According to DFT-r2SCAN, the ZrTiMn₄ (10-10) surface (P-3m1, #164) (thickness t = 4.1 Å) (remark: doubtful: it includes the strain energy of another functional's geometry) has a surface formation energy of 2.0 J/m^2. At the DFT-r2SCAN level, the (11-20) surface of Zr2S3 (R-3) (9.2 Å film) shows a surface formation energy of 0.8 J/m^2. According to PET-MAD-S 1.6 (machine-learned potential), the scandium(III) sulfide (010) surface (Fddd, #70) (thickness t = 5.1 Å) has a surface formation energy of 0.5 J/m^2. At the DFT-PBEsol level, the Y₂CrMoCSi₂ (010) surface (Cm, #8) (thickness t = 3.7 Å) shows a surface formation energy of 2.1 J/m^2. According to DFT-HSE06, the (10-10) surface of La3Bi2Se (P-3m1) (7.8 Å film) (remark: doubtful: it includes the strain energy of another functional's geometry) has a surface formation energy of 1.2 J/m^2. At the DFT-PBEsol level, the WMoPt₄ (110) surface (P4/mmm, #123) (thickness t = 7.8 Å) shows a surface formation energy of 2.8 J/m^2. According to DFT-PBEsol, the (010) surface of K5H3F2 (C2/m) (5.8 Å film) has a surface formation energy of 0.4 J/m^2. According to DFT-r2SCAN, the (100) surface of NiZrP2 (P4/nmm) (5.4 Å film) has a surface formation energy of 1.7 J/m^2. According to HISS, the (100) surface of SrMg2Rh2 (P4/mbm) (11.6 Å film) (remark: doubtful: it includes the strain energy of another functional's geometry) has a surface formation energy of 1.3 J/m^2. According to SG4, the Mg₄CuGa (001) surface (C2/c, #15) (thickness t = 7.2 Å) (remark: doubtful: it includes the strain energy of another functional's geometry) has a surface formation energy of 1.0 J/m^2. At the HSE03 level, the La₂Au (001) surface (Pnma, #62) (thickness t = 14.1 Å) (remark: doubtful: it includes the strain energy of another functional's geometry) shows a surface formation energy of 0.8 J/m^2. At the SevenNet-l3i5 (machine-learned potential) level, the (100) surface of RhAs (Pnma) (8.4 Å film) shows a surface formation energy of 1.0 J/m^2. At the HSEsol level, the CoPdNi₄ (11-20) surface (P3m1, #156) (thickness t = 7.6 Å) (remark: doubtful: it includes the strain energy of another functional's geometry) shows a surface formation energy of 1.7 J/m^2. At the DFT-PBEsol level, the GaAlPSb (010) surface (Cm, #8) (thickness t = 8.2 Å) shows a surface formation energy of 0.6 J/m^2. At the DFT-PBEsol level, the CuZnAs (11-20) surface (P6₃mc, #186) (thickness t = 6.2 Å) shows a surface formation energy of 0.7 J/m^2. According to DFT-HSE06, the Sc₅Pt₄Sn (110) surface (P4/mmm, #123) (thickness t = 9.2 Å) (remark: doubtful: it includes the strain energy of another functional's geometry) has a surface formation energy of 1.0 J/m^2. At the DFT-r2SCAN level, the VSiSb (100) surface (P4/nmm, #129) (thickness t = 3.5 Å) shows a surface formation energy of 1.3 J/m^2. According to HISS, the HfTa₅Mo₄ (101) surface (P4/mmm, #123) (thickness t = 9.5 Å) (remark: doubtful: it includes the strain energy of another functional's geometry) has a surface formation energy of 3.1 J/m^2. According to DFT-PBEsol, the hafnium germanate (100) surface (P4/nbm, #125) (thickness t = 10.2 Å) has a surface formation energy of 1.1 J/m^2. According to DFT-r2SCAN, the CsAuTe₂Se (110) surface (C2/c, #15) (thickness t = 11.6 Å) has a surface formation energy of 0.3 J/m^2. According to PET-MAD-S 1.6 (machine-learned potential), the (100) surface of W6Mo (I4/mmm) (4.7 Å film) has a surface formation energy of 4.3 J/m^2. At the PET-OMat-S (machine-learned potential) level, the Ta₂NbWC₂ (11-20) surface (P3m1, #156) (thickness t = 9.3 Å) shows a surface formation energy of 3.2 J/m^2. According to DFT (LDA), the SrAuIn (010) surface (Pnma, #62) (thickness t = 7.1 Å) (remark: doubtful: it includes the strain energy of another functional's geometry) has a surface formation energy of 1.1 J/m^2. According to PBEsol+U, the chromium(II) bromide (001) surface (P4₂/mnm, #136) (thickness t = 9.4 Å) (remark: doubtful: it includes the strain energy of another functional's geometry) has a surface formation energy of 0.6 J/m^2. At the DFT-r2SCAN level, the Au₄CuGa₂ (010) surface (Pbam, #55) (thickness t = 12.0 Å) shows a surface formation energy of 1.0 J/m^2. At the DFT-PBEsol level, the YScAu₂Ga₂ (11-20) surface (P-3m1, #164) (thickness t = 8.8 Å) shows a surface formation energy of 1.6 J/m^2. At the PET-OMat-S (machine-learned potential) level, the BaAu₂InBi (100) surface (I-4m2, #119) (thickness t = 4.7 Å) shows a surface formation energy of 0.5 J/m^2. At the r2SCAN+rVV10 level, the WRh (110) surface (P4/mmm, #123) (thickness t = 7.7 Å) (remark: doubtful: it includes the strain energy of another functional's geometry) shows a surface formation energy of 3.7 J/m^2. According to DFT-PBEsol, the (11-20) surface of Ba6NiAu (P-31c) (7.7 Å film) has a surface formation energy of 0.5 J/m^2. According to r2SCAN-L, the (110) surface of Sn2Zr3Se8 (C2/m) (20.0 Å film) (remark: doubtful: it includes the strain energy of another functional's geometry) has a surface formation energy of 0.4 J/m^2. According to DFT-PBEsol, the Ga₂Ge₂O₇ (010) surface (C2/m, #12) (thickness t = 8.5 Å) has a surface formation energy of 0.9 J/m^2. According to DFT-PBEsol, the NiZnAs (001) surface (P4/nmm, #129) (thickness t = 11.0 Å) has a surface formation energy of 1.0 J/m^2.